Relaxed structures from a DFT study of these cases:
- H2 adsorbed on TiN(111), with a full layer of O in the places of the next N, and H on one O in three, carrying the product of O-H* + Ru(acac)2(CO)2 → O-Ru(acac)(CO)2* + Hacac
- the reaction Ru(acac)(CO)2* + H2 → RuH(CO)2* + Hacac on TiN(111), with a full layer of O in the places of the next N, and H on one O in three, carrying the product of O-H* + Ru(acac)2(CO)2 → O-Ru(acac)(CO)2* + Hacac

They can include metastable forms and reference structures, such as a clean host or a free molecule. Learned potentials proposed many of the starting structures, and made any amorphous part.

A slab (C2H7N63O44RuTi84), relaxed in r2SCAN+rVV10 with the first 84 atoms held:
201
Lattice="13.6884 0 0 -6.8442 11.8545 0 0 0 27.5" pbc="T T F"
O 4.563 0 6
O 1.63 0.564 6
O 12.385 1.129 6
O 9.452 1.694 6
O 6.518 2.258 6
O 3.585 2.822 6
O 0.652 3.387 6
O -2.281 3.952 6
O 8.474 4.516 6
O 5.541 5.08 6
O 2.607 5.645 6
O -0.326 6.21 6
O -3.259 6.774 6
O 7.496 7.338 6
O 4.563 7.903 6
O 1.63 8.468 6
O -1.304 9.032 6
O -4.237 9.596 6
O 6.518 10.161 6
O 3.585 10.726 6
O 0.652 11.29 6
Ti 9.126 0 6.95
Ti 6.192 0.564 6.95
Ti 3.259 1.129 6.95
Ti 0.326 1.694 6.95
Ti 11.081 2.258 6.95
Ti 8.148 2.822 6.95
Ti 5.215 3.387 6.95
Ti 2.281 3.952 6.95
Ti -0.652 4.516 6.95
Ti 10.103 5.08 6.95
Ti 7.17 5.645 6.95
Ti 4.237 6.21 6.95
Ti 1.304 6.774 6.95
Ti -1.63 7.338 6.95
Ti -4.563 7.903 6.95
Ti 6.192 8.468 6.95
Ti 3.259 9.032 6.95
Ti 0.326 9.596 6.95
Ti -2.607 10.161 6.95
Ti -5.541 10.726 6.95
Ti 5.215 11.29 6.95
N 0 0 8.169
N 10.755 0.564 8.169
N 7.822 1.129 8.169
N 4.889 1.694 8.169
N 1.956 2.258 8.169
N -0.978 2.822 8.169
N 9.778 3.387 8.169
N 6.844 3.952 8.169
N 3.911 4.516 8.169
N 0.978 5.08 8.169
N -1.956 5.645 8.169
N 8.8 6.21 8.169
N 5.866 6.774 8.169
N 2.933 7.338 8.169
N 0 7.903 8.169
N -2.933 8.468 8.169
N 7.822 9.032 8.169
N 4.889 9.596 8.169
N 1.956 10.161 8.169
N -0.978 10.726 8.169
N -3.911 11.29 8.169
Ti 4.563 0 9.389
Ti 1.63 0.564 9.389
Ti 12.385 1.129 9.389
Ti 9.452 1.694 9.389
Ti 6.518 2.258 9.389
Ti 3.585 2.822 9.389
Ti 0.652 3.387 9.389
Ti -2.281 3.952 9.389
Ti 8.474 4.516 9.389
Ti 5.541 5.08 9.389
Ti 2.607 5.645 9.389
Ti -0.326 6.21 9.389
Ti -3.259 6.774 9.389
Ti 7.496 7.338 9.389
Ti 4.563 7.903 9.389
Ti 1.63 8.468 9.389
Ti -1.304 9.032 9.389
Ti -4.237 9.596 9.389
Ti 6.518 10.161 9.389
Ti 3.585 10.726 9.389
Ti 0.652 11.29 9.389
N 9.122 0.004 10.614
N 6.197 0.567 10.613
N 3.258 1.126 10.613
N 0.321 1.696 10.616
N 11.085 2.261 10.618
N 8.146 2.822 10.616
N 5.212 3.389 10.612
N 2.284 3.951 10.612
N -0.65 4.516 10.614
N 10.103 5.082 10.615
N 7.178 5.645 10.611
N 4.236 6.205 10.609
N 1.296 6.777 10.611
N -1.628 7.339 10.614
N 9.128 7.897 10.612
N 6.193 8.471 10.606
N 3.26 9.035 10.606
N 0.322 9.593 10.611
N -2.61 10.164 10.613
N -5.538 10.727 10.614
N 5.213 11.291 10.609
Ti 13.686 0.002 11.838
Ti 10.758 0.567 11.839
Ti 4.889 1.694 11.834
Ti 1.952 2.256 11.837
Ti -0.977 2.838 11.844
Ti 9.779 3.385 11.84
Ti 6.84 3.957 11.844
Ti 0.983 5.083 11.845
Ti -1.958 5.644 11.839
Ti 5.875 6.768 11.816
Ti 2.923 7.336 11.815
Ti -2.931 8.468 11.836
Ti 7.827 9.024 11.832
Ti 4.888 9.598 11.837
Ti 1.948 10.157 11.833
Ti -0.977 10.729 11.835
Ti -3.914 11.292 11.849
Ti 7.826 1.134 11.853
Ti 3.911 4.521 11.854
Ti 8.801 6.208 11.854
Ti -0.001 7.903 11.851
N 4.564 7.91 13.028
N 1.639 0.557 13.069
N 12.382 1.121 13.081
N 9.437 1.695 13.074
N 6.528 2.252 13.073
N 3.586 2.835 13.07
N 0.636 3.38 13.073
N -2.27 3.942 13.076
N 8.471 4.536 13.078
N 5.539 5.07 13.055
N 2.604 5.634 13.055
N -0.315 6.226 13.076
N -3.27 6.772 13.072
N 7.496 7.334 13.068
N 1.628 8.463 13.068
N -1.29 9.025 13.069
N -4.233 9.609 13.065
N 6.506 10.171 13.054
N 3.599 10.732 13.054
N 0.652 11.305 13.066
N -2.294 11.852 13.069
Ti 4.243 6.249 14.16
Ti -4.55 7.983 14.249
Ti 6.233 8.487 14.232
Ti 3.228 9.065 14.232
Ti 0.344 9.677 14.249
Ti -5.612 10.701 14.247
Ti 2.337 11.808 14.247
Ti 6.117 0.539 14.252
Ti 3.271 1.208 14.253
Ti 0.376 1.634 14.251
Ti 11.008 2.225 14.253
Ti 8.16 2.914 14.262
Ti 5.273 3.334 14.257
Ti 2.203 3.923 14.257
Ti -0.629 4.599 14.259
Ti 10.168 5.032 14.257
Ti 7.088 5.637 14.252
Ti 1.376 6.736 14.252
Ti -1.704 7.316 14.255
Ti -2.547 10.109 14.251
Ti 5.212 11.287 14.329
O 10.758 0.558 15.269
O 4.888 1.693 15.266
O 1.95 2.255 15.266
O 9.779 3.387 15.27
O 6.835 3.965 15.272
O 0.991 5.09 15.272
O -1.952 5.649 15.272
O 5.799 6.827 15.324
O 3.015 7.363 15.325
O -2.935 8.47 15.267
O 7.816 9.025 15.261
O 4.876 9.529 15.294
O 1.959 10.153 15.261
O -0.974 10.726 15.266
O 6.839 11.848 15.268
O 7.822 1.131 15.385
O -0.977 2.823 15.387
O 3.912 4.528 15.367
O 8.794 6.215 15.388
O 0.009 7.907 15.387
O -3.912 11.289 15.384
H 7.829 1.115 16.348
H -0.979 2.814 16.35
H 3.93 4.622 16.327
H -3.92 11.28 16.347
H 8.803 6.224 16.351
H 0.002 7.918 16.35
Ru 4.545 7.808 16.824
H 4.288 6.475 17.62
C 5.929 8.106 17.984
C 3.37 8.6 17.982
O 6.807 8.257 18.709
O 2.609 9.066 18.704
